Simulation summary

Crystal  Space group  Method  Refractive index at long wavelengths  Electronic permittivity  Refractive index at 589 nm  Birefringence at long wavelengths  Birefringence at 589 nm  Abbe number
TbCl₂F  #15  r2SCAN shifted to the HSE06 gap  1.80  3.26  1.83  0.064  0.068  45
Cs₃HSe₂O₈ phase III  -  r2SCAN shifted to the HSE06 gap  1.63  2.64  1.64  0.048  0.050  59